Computed values

crystal & space group & functional & ρ [g/cm³] & E$_{compound}$ − E$_{competing}$ phases [meV per atom] & E$_{coh}$ [eV atom⁻¹] \\
\hline
monoclinic Li$_6$Zn$_2$O$_5$ (lithium zinc oxide) & C2/m, No. 12 & r2SCAN+rVV10 & 3.37 & 46 & 3.98 \\